r2SCAN + SOC gives ReBe2 [P63/mmc] (remark: not checked against measurements) a ballistic conductance per unit area across the (0001) plane of 0.808 ×10¹⁵ S/m², a ballistic conductance per unit area across the (10-10) plane of 0.684 ×10¹⁵ S/m², a ballistic conductance per unit area across the (11-20) plane of 0.683 ×10¹⁵ S/m², a ballistic conductance per unit area across the (10-11) plane of 0.727 ×10¹⁵ S/m² and a direction-averaged specific Sharvin conductance of 0.744 ×10¹⁵ S/m².
DFT (LDA) predicts that tetragonal (P42/nmc) ZrO2 with Si on 6.25% of the cation sites (clamped to the polar phase's (111) plane at +1% biaxial strain, in its own lowest orientation, one quasi-random Zr30Si2O64 cell) (remark: not checked against measurements; the tetragonal cell is distorted, and is tetragonal only on average) has a shortest lattice parameter of the pseudocubic cell of 5.027 Å, an intermediate axis length of the pseudocubic unit cell of 5.055 Å and a longest pseudocubic lattice constant of 5.140 Å.